Simulation summary

With PBEsol, we obtain for ScCu$_{2}$Ag$_{3}$ [Imm2, no. 44] a density of states within about 0.4 eV of the Fermi level of 0.539 states/eV per atom.
With HISS+SOC, we obtain for WV2Re2Al [Pm] (2 + 2 superlattice) a density of states within about 0.4 eV of the Fermi level of 0.349 states/eV per atom.
Calculations on ScRuGa [Imma, no. 74] with MS-PBEl yield a density of states within about 0.4 eV of the Fermi level of 0.713 states/eV per atom.
Calculations on MgCdTeSe [P4/mmm, no. 123] ((3+3) SL) with TM yield a density of states within about 0.4 eV of the Fermi level of 0.141 states/eV per atom.
With r2SCAN, we obtain for Au$_{2}$In$_{2}$Bi [P$\bar{3}$m1, no. 164] a density of states within about 0.4 eV of the Fermi level of 0.393 states/eV per atom.
With PBEsol, we obtain for L12 NbCo$_{3}$ a density of states within about 0.4 eV of the Fermi level of 1.081 states/eV per atom.
Calculations on NbGa [I41/amd] with r2SCAN yield a density of states within about 0.4 eV of the Fermi level of 0.320 states/eV per atom.
Calculations on NiGe2 [Fm-3m] with MVS yield a density of states within about 0.4 eV of the Fermi level of 0.339 states/eV per atom.
With PBEsol, we obtain for YZrCoNiAl [Pmm2] (1 + 1 superlattice) a density of states within about 0.4 eV of the Fermi level of 0.938 states/eV per atom.
With vdW-DF3-opt2, we obtain for TaNiPt [C2/m, no. 12] ((2+2) SL) a density of states within about 0.4 eV of the Fermi level of 0.481 states/eV per atom.
With rMS-RPBEl, we obtain for Cu3Au-type Pt$_{3}$Sn a density of states within about 0.4 eV of the Fermi level of 0.345 states/eV per atom.
With WC, we obtain for Ti$_{3}$Pt [Pm$\bar{3}$n, no. 223] a density of states within about 0.4 eV of the Fermi level of 1.256 states/eV per atom.